- ZnHfN2 (P3m1): a search for surface states (r2SCAN) calculated band gap narrowing due to unoccupied surface states 0.24 eV, calculated energy by which filled surface states extend into the bandgap 0.00 eV, calculated portion of the bandgap spanned by surface states 0.24 eV
- HgSnAs2 (I-42d), V_Sn^{0}: r2SCAN+rVV10 change in net spin moment caused by a single vacancy 0.00 μ_B
- Sr(N3)2 (Fddd): r2SCAN+rVV10 density 2.80 g cm⁻³, signed distance to the hull of all other phases (positive above) 52 meV/atom, cohesive energy (E_coh) 4.68 eV per atom; vs experiment: density = 2.73 g/cm³
- Heusler ScNi2Al: r2SCAN density 5.80 g cm⁻³, cohesive energy (E_coh) 4.85 eV per atom, DOS at EF 0.541 per eV per atom